formula & case & method & ⁷Li isotropic hyperfine coupling constant [MHz] & dipolar HFCC A$_{dip}$ of ⁷Li (A∥ = A$_{iso}$ + 2A_dip) [MHz] & ⁷Li quadrupole coupling constant (QCC) [MHz] & Voronoi spin population of the atom [electrons] \\
\hline
β-gallia & Li-Zn pair ($\mathrm{Li_{Ga}}$–$\mathrm{Zn_{Ga}}$), charge 0, spin 1/2, on the Ga site with 4 O at a mean 1.84 Å and the Ga site with 4 O at a mean 1.84 Å, about C1 symmetry, nucleus: Li with 4 O at 1.85 to 2.11 Å, part of the defect, 1.93 Å from the atom with the most spin & r2SCAN on HSE06 geometries & -2.88 & 2.19 & 0.27 & -0.003 \\